{"formula": "NaSeO2F", "sg": "P21/m", "xc": "PBEsol+D3", "remark": "doubtful: it includes the strain energy of another functional's geometry", "enthalpy of formation [eV atom⁻¹]": -1.53}
{"formula": "W2Zr3C5", "sg": "R-3m", "xc": "GGA-PBEsol", "enthalpy of formation [eV atom⁻¹]": -0.50}